compound, space group, method, volume [Å³ per atom]
Ga2InYN4, P3m1, mBEEF, 14.1